DFT results

We ran rSCAN on the (10-10) surface of wurtzite InN (P63mc) (9.3 Å film) and found that its electron affinity is 4.90 eV. In the lab, InN (P63mc) shows an electron affinity of 5.8 eV.
We ran r²SCAN on the (11-20) surface of InGaMgO4 (R3m) (thickness t = 6.7 Å) and found that its electron affinity is 3.94 eV.
We ran PBE+D3(BJ) on the (100) surface of KAgTe (P4/nmm) (thickness t = 14.2 Å) and found that its electron affinity is 2.50 eV.
When the (11-20) surface of ordered Cd0.5Zn0.5O (R3m) (thickness t = 8.4 Å) is calculated with GGA-PBEsol, the electron affinity is 4.96 eV.
When the (110) surface of YAl2N3 (Cmc21) (thickness t = 15.0 Å) is calculated with HSE, the electron affinity is 1.45 eV.
When a nanosheet of SnSSe (Cm) (1L) is calculated with r2SCAN+rVV10 (remark: doubtful), the electron affinity is 5.16 eV.
When a nanosheet of ordered InTe0.5Se0.5 (Cm) (number of layers: 2) is calculated with HSE06@PBE, the electron affinity is 4.12 eV.
When the (11-20) surface of ordered In0.5Ga0.5P0.5Sb0.5 (P3m1) (thickness t = 4.2 Å) is calculated with LDA, the electron affinity is 3.91 eV.
When a nanosheet of SnO (Pmn21) (number of layers: 2) is calculated with r2SCAN+rVV10, the electron affinity is 3.15 eV. In the lab, SnO (P4/nmm) shows an electron affinity of 3.8 eV (printed film about 4 nm thick, UPS).
We ran HSE06@PBE on the (001) surface of rock-salt CaO (Fm-3m) (thickness t = 14.3 Å) and found that its electron affinity is 0.99 eV. When CaO (Fm-3m) is measured, the electron affinity is 0.8 eV (approximate).
We ran SCAN on a (001)-oriented film of YN (thickness: approx. 15 Å) and found that its electron affinity is 2.84 eV.
We ran LDA on a (100)-oriented film of Ga2O3 (~12 Å thick, outermost Ga replaced by Al) and found that its electron affinity is 4.54 eV.